rubidium barium oxide (Rb₁₂Ba₆O) (space group #148) was studied in r²SCAN (remark: the magnetic order is undecided), where its net spin moment equals 0.25 μ_B/atom.
Within r²SCAN, chromium chloride (CrCl₂) (space group #58) is found to have a net spin moment of 0.00 μ_B/atom.
Within r2SCAN+rVV10, orthorhombic perovskite CaHfS₃ is found to have a net spin moment of 0.00 μ_B/atom.
Within r²SCAN, Ti2Nb2Zn (space group I4/mmm) is found to have a net spin moment of 0.00 μ_B/atom.
the Co-Pt compound Co₇Pt₆ (space group #166) was studied in r²SCAN, where its net spin moment equals 1.24 μ_B/atom.
GeSiS₄ (space group #82) was studied in r²SCAN, where its net spin moment equals 0.00 μ_B/atom.
the Ba-Mg-Ag compound BaMgAg₄ (space group #65) was studied in r²SCAN, where its net spin moment equals 0.00 μ_B/atom.
Within r²SCAN, Cd₄SeS₃ (space group #121) is found to have a net spin moment of 0.00 μ_B/atom.
K3AgAu3 (space group Cmcm) was studied in r2SCAN+rVV10, where its net spin moment equals 0.00 μ_B/atom.
Within GGA-PBEsol, potassium platinum iridium oxide (KPtIr₂O₆) (space group #65) is found to have a net spin moment of 0.00 μ_B/atom.
barium strontium tin oxide (Ba₄SrSn₅O₁₅) (space group #123) was studied in r²SCAN, where its net spin moment equals 0.00 μ_B/atom.
strontium tin selenide (SrSnSe₂) (space group #166) was studied in r2SCAN+rVV10, where its net spin moment equals 0.00 μ_B/atom.
Ca2Sc2N3 (space group R-3m) was studied in r²SCAN, where its net spin moment equals 0.00 μ_B/atom.
indium tantalum chloride (InTaCl₃) (space group #148) was studied in r2SCAN+rVV10, where its net spin moment equals 0.00 μ_B/atom.
GaTiSbO₆ (space group #102) was studied in r2SCAN+U, where its net spin moment equals 0.00 μ_B/atom.
Within r²SCAN, Cd4Se3S (space group Pmn21) is found to have a net spin moment of 0.00 μ_B/atom.